SiH3(NiPr2) adsorbed on Si(100)-(2×1) with one OH and one H per dimer, all OH on the same side of the row, coverage 0.85 per nm², intact
functional: r²SCAN+rVV10
shortest H-bond distance r(H···N), surface O-H donor: 1.77 Å
largest adsorption-induced change in Si-N bond length: 0.032 Å
largest adsorption-induced change in C-N bond length: 0.023 Å

a-InGaZnO4 obtained at a quenching rate of 3 K ps⁻¹, O atom (bonded to 3 In and 1 Zn; 2.60 Å from the defect) at interstitial H (charge -1; as H on metal; nearest metals Zn at 1.7 Å, Zn at 1.9 Å, In at 2.2 Å, Ga at 2.7 Å and Ga at 3.1 Å)
functional: HSE06 on r²SCAN geometries
remark: such values missed their lab check; a learned potential made the glass; usually not the lowest form at this charge; includes a lasting rearrangement of the glass
C_Q(¹⁷O): -2.63 MHz

amorphous Ga-Zn oxide (Ga:Zn = 1:1), O atom (bonded to 2 Ga and 1 Zn; 2.89 Å from the defect) at an O vacancy holding two H (charge 0; as two H on metals; the missing O was bonded to 2 Ga and 2 Zn; nearest metals Ga at 1.9 Å, Zn at 2.3 Å, Zn at 2.7 Å, Zn at 3.0 Å and Ga at 3.0 Å)
functional: DFT (r2SCAN)
remark: not checked against measurements; a learned potential made the glass; with the core hole its sign may differ
initial-state O 1s core-level shift (CLS) from the mean O binding energy in the defect-free film: -0.26 eV
O 1s BE shift (initial state only, same atom, defective minus pristine): -0.31 eV

Al(C2H5)I adsorbed on Al-terminated Al3Ta(110)
functional: rev-vdW-DF2
nearest-neighbour Al_ads–Ta_surf distance: 2.69 Å
minimum Al(ads)-Al(surf) bond distance: 2.92 Å
nearest-neighbour I_ads–Al_surf distance: 2.81 Å
intramolecular Al–C bond length of the adsorbed species: 1.99 Å
longest carbon-hydrogen bond length in the adsorbate: 1.11 Å
length of the C–C bond in the adsorbed state: 1.54 Å

a free-standing (110) film of 4 cation layers cut from tetragonal (P42/nmc) Hf0.5Zr0.5O2, indexed on a 3.6 × 3.6 × 5.2 Å cell, Hf and Zr in alternate planes, with 2 × (O replaced by 2 F) on each face per 26 Å² cell
functional: one-shot HSE06 on r²SCAN+rVV10 orbitals and geometries
remark: not checked against measurements; the film left that phase as it relaxed, and what it became depends on the search; the bare film was held to its symmetry
E_sub per substitution of 2 F for one O on the pristine slab, using HF and producing H2O (negative when energetically favoured): -2.978 eV

amorphous SiO2 surface bearing 4.1 OH groups per nm², reaction O-[C2H6ClSi]* + Hf(NMe2)4 → O-Hf(NMe2)3* + [C2H6ClSi]NMe2 (Hf(NMe2)4 = tetrakis(dimethylamido)hafnium) at a full inhibitor layer of dichlorodimethylsilane (bound by SiMe2Cl2 + H* → SiC2H6Cl* + HCl; 2.8 per nm²), less one molecule per cell,, 1.45 nm² cell, gas at 10 Pa
functional: transition-state theory on HSE06-D3(BJ)//r²SCAN+rVV10
remark: not checked against measurements; from a constrained structure, not a true saddle; one patch of a glass that a learned potential made; the slab has a lower form; the true top may be higher; with estimated vibrations
log10 of the site-normalized net reaction rate in s⁻¹ at 150 °C, with competing channels neglected: -7.2
log10 of the site-normalized net reaction rate in s⁻¹ at 250 °C, with competing channels neglected: -6.9
log10 of the site-normalized net reaction rate in s⁻¹ at 350 °C, with competing channels neglected: -6.6

O vacancy in monoclinic HfO2(010) stack with TiN(001) electrodes and 7.5 extra O per nm², 7.4 Å from the electrode's outer plane at interface 1, in the monoclinic HfO2, at a site bonded to 3 Hf, 9.4×10¹³ per cm²
functional: DFT (r2SCAN)
remark: one site in one model; a lone defect's would differ; not checked against measurements
formation energy with E_F at the electrode Fermi level, relative to O2 molecules: 5.95 eV
scavenging reaction energy, this site's O to an inner N site of the electrode with the N pushed interface-ward or into the interface, negative if favorable: 5.25 eV
energy cost of moving oxygen from this site into an existing nitrogen vacancy in the electrode (negative when favourable): 0.76 eV
segregation energy of this site's O to the nearer interface (negative = segregation favored): 3.64 eV

*N₂H₄ → *NH₂NH + *H over Cu(111)
functional: r²SCAN+rVV10//rev-vdW-DF2
remark: the same calculation in rev-vdW-DF2 missed its lab check
forward barrier E_a,fwd, referenced to the adsorbed reactant: 1.21 eV
transition-state energy relative to the gas-phase reactant: 0.23 eV

3C-carborundum (No. 216), Fe at an interstitial site (Fe_i), with the pure elements as reservoirs
functional: rev-vdW-DF2 with HSE06 band edges
remark: a lower state may be missing; not checked against measurements
ΔH_f (E_F = E_VBM + E_g/2): 4.51 eV
ground-state defect charge for E_F − E_V = E_g/2: 2 e

bare TiN(100), reaction triazole → C2H2N3* + H* (by N-H scission, on the surface's metal atoms; triazole = 1,2,4-triazole), 1.16 nm² cell
functional: r²SCAN+rVV10
remark: this method missed its lab check on barriers
activation energy from the adsorbed state: 1.02 eV
energy of the transition state with respect to the separated reactants: -0.13 eV

the reactant complex of the gas-phase oxidative addition Ir(acac)(CO) + CH3OH → IrH(CH3O)(acac)(CO), singlet; acac: acetylacetonate
functional: r²SCAN-D4//ωB97X-D3(BJ)
remark: not checked against measurements
enthalpy change from the free reactants at 298 K: -137.6 kJ mol⁻¹

the gas-phase dissociative electron attachment e⁻ + BH2(NCO) → BH2⁻ + NCO
functional: r²SCAN-D4//ωB97X-D3(BJ)
remark: not checked against measurements; a ground state's spin is unsure
thermochemical reaction threshold ΔE(0 K): 5.24 eV